Computed values

Q: What does LAK on r²SCAN geometries give for an O atom (bonded to 3 Ga; 3.11 Å from the defect) at interstitial H (charge -1; as H on metal; nearest metals Ga at 1.5 Å, Ga at 2.4 Å, Ga at 3.1 Å, Ga at 3.2 Å and Ga at 3.3 Å) in a-Ga$_{2}$O$_{3}$ (remark: such values missed their lab check; a learned potential made the glass; usually not the lowest form at this charge)?
A: The ¹⁷O quadrupolar coupling constant C_Q is 4.83 MHz.

Task: estimate the LAK on r²SCAN geometries result for an O atom (bonded to 3 In and 1 Zn; 3.06 Å from the defect) at an O vacancy holding two H (charge 0; as two H on metals; the missing O was bonded to 2 In and 1 Ga; nearest metals In at 1.8 Å, Ga at 2.0 Å, In at 2.9 Å, Zn at 3.1 Å and In at 3.3 Å) in a-InGaZnO (In:Ga:Zn = 3:1:1) (remark: such values missed their lab check; a learned potential made the glass; includes a lasting rearrangement of the glass).
Answer: ¹⁷O quadrupolar coupling constant C_Q 2.18 MHz

Q: What does DFT (r2SCAN) give for an O atom (bonded to 3 In and 1 Zn; 3.37 Å from the defect) at an O vacancy (charge +2; the missing O was bonded to 2 In, 1 Ga and 1 Zn; nearest metals In at 1.9 Å, Ga at 2.0 Å, In at 2.6 Å, In at 2.9 Å and Zn at 3.2 Å) in a-InGaZnO (In:Ga:Zn = 3:1:2) (remark: such values missed their lab check; a learned potential made the glass; includes a lasting rearrangement of the glass)?
A: The ¹⁷O quadrupolar coupling constant C_Q is 2.24 MHz and the quadrupole asymmetry parameter η is 0.78.

Task: estimate the HSE06 on r²SCAN geometries result for an O atom (bonded to 1 Ga and 2 Zn; 2.76 Å from the defect) at an O vacancy holding two H (charge +2; as one H on metal and a hydroxyl; the missing O was bonded to 2 Ga and 1 Zn; nearest metals Ga at 1.8 Å, Ga at 1.9 Å, Zn at 3.2 Å, Ga at 3.4 Å and Ga at 3.5 Å) in non-crystalline Ga-Zn oxide of metal composition Ga:Zn = 2:1 (remark: such values missed their lab check; a learned potential made the glass).
Answer: ¹⁷O quadrupolar coupling constant C_Q -2.38 MHz

Q: What does DFT (r2SCAN) give for an O atom (bonded to 3 In and 1 Ga at 1.89 to 2.34 Å) in amorphous In-Ga-Zn oxide (In:Ga:Zn = 4:1:1) (defect-free, quenched sample 6) (remark: such values missed their lab check; a learned potential made the glass)?
A: The ¹⁷O quadrupolar coupling constant C_Q is -2.33 MHz and the quadrupole asymmetry parameter η is 0.68.

Task: estimate the LAK on r²SCAN geometries result for an O atom (bonded to 1 Ga and 3 Zn; 3.04 Å from the defect) at interstitial H (charge -1; as H on metal; nearest metals Zn at 1.6 Å, Zn at 1.7 Å, Zn at 2.0 Å, Zn at 2.7 Å and Zn at 3.4 Å) in non-crystalline Ga-Zn oxide of metal composition Ga:Zn = 1:2 (remark: such values missed their lab check; a learned potential made the glass; usually not the lowest form at this charge).
Answer: ¹⁷O quadrupolar coupling constant C_Q -3.32 MHz

Task: estimate the HSE06 on r²SCAN geometries result for an O atom (bonded to 2 Ga; 3.73 Å from the defect) at interstitial H (charge -1; as a hydroxyl; nearest metals Ga at 2.4 Å, Ga at 2.5 Å, Ga at 2.8 Å, Ga at 3.0 Å and Ga at 3.2 Å) in non-crystalline Ga-Zn oxide of metal composition Ga:Zn = 5:1 (remark: such values missed their lab check; a learned potential made the glass; metals trap two of the electrons; includes a lasting rearrangement of the glass).
Answer: ¹⁷O quadrupolar coupling constant C_Q 4.74 MHz

Q: What does DFT (r2SCAN) give for an O atom (bonded to 3 In and 1 Zn at 2.01 to 2.35 Å) in non-crystalline In-Zn oxide of metal composition In:Zn = 2:1 (defect-free, quenched sample 5) (remark: such values missed their lab check; a learned potential made the glass)?
A: The ¹⁷O quadrupolar coupling constant C_Q is 2.52 MHz and the quadrupole asymmetry parameter η is 0.79.

Q: What does DFT (r2SCAN) give for an O atom (bonded to 2 Ga and 1 Zn; 3.73 Å from the defect) at an O vacancy with one H 3.9 Å away (charge -1; as H on metal; the missing O was bonded to 1 Ga and 3 Zn; the metals nearest to the vacant site are Ga at 1.6 Å, Zn at 1.6 Å, Ga at 2.0 Å, Ga at 3.2 Å and Ga at 3.3 Å) in a-InGaZnO (In:Ga:Zn = 1:3:2) (remark: such values missed their lab check; a learned potential made the glass; it may ionize in a larger cell; metals trap two of the electrons, and in HSE06 such forms are almost never as stable as charge +1)?
A: The ¹⁷O quadrupolar coupling constant C_Q is 5.14 MHz and the quadrupole asymmetry parameter η is 0.33.

Q: What does LAK on r²SCAN geometries give for an O atom (bonded to 3 Ga; 2.85 Å from the defect) at interstitial H (charge -1; as a hydroxyl; nearest metals Ga at 2.6 Å, Ga at 2.6 Å, Ga at 2.8 Å, Ga at 2.8 Å and In at 3.0 Å) in amorphous In-Ga oxide (In:Ga = 1:5) (remark: such values missed their lab check; a learned potential made the glass; the structure isn't a minimum in HSE06; metals trap two of the electrons, and in HSE06 such forms are almost never as stable as charge +1; includes a lasting rearrangement of the glass)?
A: The ¹⁷O quadrupolar coupling constant C_Q is 5.81 MHz.

Task: estimate the DFT (r2SCAN) result for an O atom (bonded to 3 In and 1 Ga; to 2 In and 1 Ga without the defect; 3.33 Å from the defect) at interstitial H (charge -1; as a hydroxyl; nearest metals In at 2.7 Å, In at 2.9 Å, Ga at 3.1 Å, Ga at 3.2 Å and In at 3.2 Å) in amorphous In-Ga-Zn oxide (In:Ga:Zn = 1:2:1) (remark: such values missed their lab check; a learned potential made the glass; metals trap two of the electrons, and in HSE06 such forms are almost never as stable as charge +1; includes a lasting rearrangement of the glass).
Answer: ¹⁷O quadrupolar coupling constant C_Q 2.51 MHz and quadrupole asymmetry parameter η 0.87

Task: estimate the DFT (r2SCAN) result for an O atom (bonded to 1 In and 3 Zn at 1.94 to 2.15 Å) in non-crystalline In-Zn oxide of metal composition In:Zn = 1:5 (defect-free, quenched sample 4) (remark: such values missed their lab check; a learned potential made the glass).
Answer: ¹⁷O quadrupolar coupling constant C_Q -3.46 MHz and quadrupole asymmetry parameter η 0.19

Q: What does LAK on r²SCAN geometries give for an O atom (bonded to 2 In, 1 Ga and 1 Zn; 3.94 Å from the defect) at an O vacancy holding one H (charge -1; as H on metal; the missing O was bonded to 2 In, 1 Ga and 1 Zn; nearest metals Ga at 1.9 Å, Zn at 2.1 Å, In at 2.2 Å, In at 2.4 Å and In at 3.6 Å) in a-InGaZnO (In:Ga:Zn = 3:2:1) (remark: such values missed their lab check; a learned potential made the glass; it may ionize in a larger cell; metals trap two of the electrons, and in HSE06 such forms are almost never as stable as charge +1)?
A: The ¹⁷O quadrupolar coupling constant C_Q is -4.16 MHz.

Task: estimate the DFT (r2SCAN) result for an O atom (bonded to 4 Zn; 3.44 Å from the defect) at an O vacancy (charge +2; the missing O was bonded to 1 Ga and 3 Zn; nearest metals Ga at 1.8 Å, Zn at 2.0 Å, Zn at 2.3 Å, Zn at 2.5 Å and Ga at 2.9 Å) in a-InGaZnO (In:Ga:Zn = 1:1:4) (remark: such values missed their lab check; a learned potential made the glass).
Answer: ¹⁷O quadrupolar coupling constant C_Q -2.27 MHz and quadrupole asymmetry parameter η 0.17

Q: What does HSE06 on r²SCAN geometries give for an O atom (bonded to 1 In and 2 Ga at 1.84 to 2.19 Å) in a-InGaZnO (In:Ga:Zn = 1:4:1) (defect-free, quenched sample 8) (remark: such values missed their lab check; a learned potential made the glass)?
A: The ¹⁷O quadrupolar coupling constant C_Q is 5.36 MHz.

Task: estimate the DFT (r2SCAN) result for an O atom (bonded to 2 Ga and 1 Zn; 3.10 Å from the defect) at an O vacancy (charge +2; the missing O was bonded to 2 Ga and 1 Zn; nearest metals Ga at 2.7 Å, Ga at 3.2 Å, Ga at 3.3 Å, Zn at 3.4 Å and Ga at 3.5 Å) in amorphous Ga-Zn oxide (Ga:Zn = 1:1) (remark: such values missed their lab check; a learned potential made the glass; includes a lasting rearrangement of the glass).
Answer: ¹⁷O quadrupolar coupling constant C_Q 5.56 MHz and quadrupole asymmetry parameter η 0.48

Q: What does LAK on r²SCAN geometries give for an O atom (bonded to 1 In and 3 Zn; 3.04 Å from the defect) at interstitial H (charge +1; as a hydroxyl; nearest metals Zn at 2.4 Å, Zn at 2.5 Å, Zn at 2.6 Å, In at 2.7 Å and Zn at 3.0 Å) in non-crystalline In-Zn oxide of metal composition In:Zn = 1:2 (remark: such values missed their lab check; a learned potential made the glass)?
A: The ¹⁷O quadrupolar coupling constant C_Q is -1.80 MHz.

Task: estimate the LAK on r²SCAN geometries result for an O atom (of a hydroxyl; neighbours In at 2.18 Å (which has 6 O), In at 2.19 Å (6 O); H at 0.970 Å; 0.97 Å from the defect) at interstitial H (charge +1; as a hydroxyl; nearest metals In at 2.7 Å, In at 2.8 Å, Zn at 2.9 Å, Zn at 2.9 Å and Ga at 3.1 Å) in amorphous In-Ga-Zn oxide (In:Ga:Zn = 1:1:2) (remark: such values missed their lab check; a learned potential made the glass).
Answer: ¹⁷O quadrupolar coupling constant C_Q -6.71 MHz and quadrupole asymmetry parameter η 0.69

Task: estimate the DFT (r2SCAN) result for an O atom (neighbours In at 2.07 Å (which has 5 O), In at 2.08 Å (5 O), In at 2.11 Å (5 O); 2.34 Å from the defect) at interstitial H (charge -1; as H on metal; nearest metals In at 1.8 Å, In at 2.1 Å, In at 2.3 Å, In at 2.8 Å and In at 3.5 Å) in non-crystalline In-Ga oxide of metal composition In:Ga = 3:1 (remark: such values missed their lab check; a learned potential made the glass; usually not the lowest form at this charge).
Answer: ¹⁷O quadrupolar coupling constant C_Q 6.11 MHz and quadrupole asymmetry parameter η 0.37

Task: estimate the HSE06 on r²SCAN geometries result for an O atom (bonded to 1 In and 3 Zn; 2.88 Å from the defect) at an O vacancy (charge +2; the missing O was bonded to 2 In and 2 Zn; nearest metals Zn at 2.1 Å, In at 2.2 Å, In at 2.6 Å, Zn at 2.8 Å and Zn at 3.1 Å) in a-InGaZnO (In:Ga:Zn = 5:1:6) (remark: such values missed their lab check; a learned potential made the glass).
Answer: ¹⁷O quadrupolar coupling constant C_Q 3.42 MHz

Q: What does HSE06 on r²SCAN geometries give for an O atom (bonded to 2 Ga and 1 Zn at 1.83 to 2.36 Å) in a-InGaZnO (In:Ga:Zn = 1:3:6) (defect-free, quenched sample 5) (remark: such values missed their lab check; a learned potential made the glass)?
A: The ¹⁷O quadrupolar coupling constant C_Q is 6.44 MHz.

Q: What does DFT (r2SCAN) give for an O atom (bonded to 1 Ga and 3 Zn at 1.88 to 2.08 Å) (the higher in coupling of 2 such) in non-crystalline Ga-Zn oxide of metal composition Ga:Zn = 1:5 (defect-free, quenched sample 5) (remark: such values missed their lab check; a learned potential made the glass)?
A: The ¹⁷O quadrupolar coupling constant C_Q is 2.28 MHz and the quadrupole asymmetry parameter η is 0.63.

Q: What does DFT (r2SCAN) give for an O atom (bonded to 1 In and 4 Zn at 1.96 to 2.31 Å) in amorphous In-Ga-Zn oxide (In:Ga:Zn = 2:1:3) (defect-free, quenched sample 6) (remark: such values missed their lab check; a learned potential made the glass; the sign means little, as η is near 1)?
A: The ¹⁷O quadrupolar coupling constant C_Q is -1.45 MHz and the quadrupole asymmetry parameter η is 0.92.

Task: estimate the HSE06 on r²SCAN geometries result for an O atom (bonded to 1 In and 3 Ga at 1.91 to 2.32 Å) in amorphous In-Ga oxide (In:Ga = 1:2) (defect-free, quenched sample 7) (remark: such values missed their lab check; a learned potential made the glass).
Answer: ¹⁷O quadrupolar coupling constant C_Q 3.04 MHz